First-principles data

KHgAs [P63/mmc], r2SCAN structure
functional: LAK
remark: without dispersion, so weakly bound layers or chains may lie too far apart; its Fermi surface is small, so slight doping could change this greatly; it has a gap, or nearly one, in some functional, so may be no metal
mean Fermi velocity: 5.16 ×10⁵ m/s

gaseous Ir(MeCp)(C2H4)2, name: bis(ethylene)(methylcyclopentadienyl)iridium
functional: PBE0-D3(BJ)//ωB97X-D3(BJ)
remark: not checked against measurements
vertical ionization energy: 7.33 eV
adiabatic ionization energy: 6.83 eV

T-phase (P42/nmc) ZrO2 (112) film with 8 layers of metal ions and vacuum on both sides, reference cell for hkl: 3.6 × 3.6 × 5.2 Å, adsorbate loading per face: 3 HCl per 37 Å²
functional: r2SCAN+rVV10
remark: not checked against measurements; it may have no barrier to the lower form; only metastable
mean bond length in cation layer 1 (counted from the surface, mean of both faces): 2.217 Å
mean bond length in cation layer 2 (counted from the surface, mean of both faces): 2.165 Å
mean bond length in cation layer 3 (counted from the surface, mean of both faces): 2.127 Å
mean bond length in cation layer 4 (counted from the surface, mean of both faces): 2.149 Å

a free-standing (-101) film of 8 cation layers cut from monoclinic (P21/c) Hf0.5Zr0.5O2, Hf and Zr in alternate planes, with 2 × (O replaced by 2 F) on each face per 35 Å² cell
functional: r2SCAN+rVV10
remark: not checked against measurements
surface stress along the cell's 5.21 Å edge (positive if tensile): -0.95 N/m
surface stress perpendicular to the cell's 5.21 Å edge (positive if tensile): -1.03 N/m
magnitude of the shear surface stress along the cell's 5.21 Å edge: 0.00 N/m

Sn_In with added H near the a-HfO2/a-In2O3 interface, 6.6 angstroms inside the In2O3 (amorphous) from interface 1
functional: r²SCAN
remark: one site in one model; shallow levels aren't counted
stable charge across the gap of amorphous In2O3: 2 e

Ru [P63/mmc, hexagonal], O at a vacancy trap site, vacancy creation plus O insertion from an O2 gas reservoir, O–Ru coordination number 3
functional: r²SCAN
remark: not checked against measurements
solution energy (without zero-point energy): 1.41 eV
solution energy (with zero-point energy): 1.44 eV

Sb on the Si site at the (103)[010] symmetric tilt grain boundary in C11b WSi2, Γ = 1/1.00 atoms/nm²
functional: r²SCAN
remark: not checked against measurements
Rice-Wang change in the work of separation per solute atom (negative if embrittling) (solute left where the cleavage finds it): -2.33 eV
change in the work of separation per area (solute left where the cleavage finds it): -0.37 J/m²
free-surface segregation energy from a substitutional site in bulk WSi2 (negative if bound) (solute left where the cleavage finds it): -2.77 eV

mono-F-terminated Si(100)-(2×1) (one F bonded to each dimer atom), etch step (*Ge)(*Si)(*SiF)SiF + HF(g) → (*Ge)(*Si)SiF2 + *SiHF (HF breaking the Si-Si dimer bond; Ge in place of one of the site's Si neighbours), 1.18 nm² surface cell
functional: HSE06-D3(BJ)//r2SCAN+rVV10
remark: not checked against measurements
adsorption energy before reaction (negative if bound): -0.32 eV
reaction energy (from the separated reactants to the product): -1.42 eV